compound  case  method  remark  change in E_ads with respect to the pristine surface (positive = less strongly bound) [eV]
H2 adsorbed on Ir(211) precovered with 9.1 H per nm²  1.09 nm² cell  RPBE//rev-vdW-DF2  the same calculation in rev-vdW-DF2 missed its lab check on clean surfaces; an adsorbed state may be short-lived; it may split as it lands  0.01
CH2 adsorbed on the (0001) surface of Ru precovered with 3.1 Me-amd per nm²  1.59 nm² cell, Me-amd: N,N'-dimethylacetamidinate  rev-vdW-DF2  this method missed its lab check on clean surfaces; the clean surface's cell may differ in width  0.23
Si2H6 adsorbed on Si-terminated IrSi(011) (axes b < a < c) precovered with 7.6 Si per nm²  1.57 nm² cell  r2SCAN+rVV10//rev-vdW-DF2  the same calculation in rev-vdW-DF2 missed its lab check on clean surfaces; an adsorbed state may be short-lived; it may split as it lands; it binds differently on the clean surface  0.07
AlH(CH3)2 on hfac-precovered (2.2 nm⁻²) Al-terminated θ-CuAl2(001)  1.83 nm² cell, hfac: hexafluoroacetylacetonate  r2SCAN+rVV10//rev-vdW-DF2  the same calculation in rev-vdW-DF2 missed its lab check on clean surfaces; the layer rearranges into a lower form than its reference; the search may have missed a lower arrangement of the layer; the clean surface's cell may differ in width  -0.07
O-precovered Mo(110) (11.4 O per nm²) with adsorbed Mo(CH2CHCHCH2)3  1.75 nm² surface supercell  r2SCAN+rVV10//rev-vdW-DF2  the same calculation in rev-vdW-DF2 missed its lab check on clean surfaces; an adsorbed state may be short-lived; the layer has a lower arrangement that the search missed; it binds differently on the clean surface  4.94
CH3OH adsorbed on the MeCp-precovered Rh(111) surface (1.9 MeCp/nm²)  1.57 nm² surface supercell  optB88-vdW//rev-vdW-DF2  the same calculation in rev-vdW-DF2 missed its lab check on clean surfaces; the clean surface's cell may differ in width; it binds differently on the clean surface  0.11
SiH4 adsorbed on Si-terminated Mo3Si(110) precovered with 8.9 Si per nm²  1.35 nm² cell  rev-vdW-DF2  this method missed its lab check on clean surfaces; it binds differently on the clean surface  1.11
AlH3(N(CH3)3) adsorbed on Al-terminated RuAl(100) precovered with 2.5 Me-amd per nm²  1.61 nm² cell, Me-amd: N,N'-dimethylacetamidinate  RPBE//rev-vdW-DF2  the same calculation in rev-vdW-DF2 missed its lab check on clean surfaces; the clean surface's cell may differ in width  1.36
ScCp2Cl adsorbed on Al/Sc-terminated Al3Sc(111) precovered with 5.4 C2H5 per nm²  2.03 nm² surface supercell  rev-vdW-DF2  this method missed its lab check on clean surfaces; it binds differently on the clean surface  0.69
SiH3SiHSiH3 adsorbed on Si-terminated TaSi2(10-12) precovered with 6.5 I per nm²  1.53 nm² surface supercell  optB88-vdW//rev-vdW-DF2  the same calculation in rev-vdW-DF2 missed its lab check on clean surfaces; the surface itself rearranges; the layer rearranges into a higher form than its reference, and a lower one may exist; an adsorbate has partly split; an adsorbed state may be short-lived; the search may have missed a lower arrangement of the layer  2.02
Si2H6/RhSi(011) (MnP-type, b < a < c setting, Si-terminated) with 12.6 Si/nm² preadsorbed  1.58 nm² surface supercell  rev-vdW-DF2  this method missed its lab check on clean surfaces; an adsorbed state may be short-lived; the search may have missed a lower arrangement of the layer; the clean surface was searched harder than the layer; it binds differently on the clean surface  0.42
Co(iPr-amd)2 adsorbed on Co/Si-terminated CoSi(100) precovered with 5.1 Cl per nm²  1.56 nm² cell, iPr-amd: N,N'-diisopropylacetamidinate  rev-vdW-DF2  this method missed its lab check on clean surfaces; includes a transfer of charge that depends on the cell, and is probably overstated; close to its periodic image, so may depend on the cell's size; it binds differently on the clean surface  2.63
SiHCl3 adsorbed on Si-terminated NbSi2(10-12) precovered with 11.7 F per nm²  1.53 nm² surface supercell  rev-vdW-DF2  this method missed its lab check on clean surfaces; the surface itself rearranges; the layer rearranges into a lower form than its reference; an adsorbed state may be short-lived; may include a further rebuilding of the surface  0.04
Ni(EtCp)2 adsorbed on Al/Ni-terminated NiAl(110) precovered with 1.8 CH3CH(CH2)CH3 per nm²  1.64 nm² surface supercell  rev-vdW-DF2  this method missed its lab check on clean surfaces; it binds differently on the clean surface  -0.16
Mo((CH3)3CN)2(N(CH3)2)2 adsorbed on Si-terminated tetragonal MoSi2(112) precovered with 4.8 CH3 per nm²  1.65 nm² surface supercell  optB88-vdW//rev-vdW-DF2  the same calculation in rev-vdW-DF2 missed its lab check on clean surfaces; it binds differently on the clean surface  2.39
AlH(CH3)2 adsorbed on the CH3CH(CH3)O-precovered Al-terminated Al3Ti(110) surface (3.6 CH3CH(CH3)O/nm²)  1.4 nm² surface supercell  RPBE//rev-vdW-DF2  the same calculation in rev-vdW-DF2 missed its lab check on clean surfaces; the layer rearranges into a higher form than its reference, and a lower one may exist; an adsorbed state may be short-lived; it binds differently on the clean surface  1.16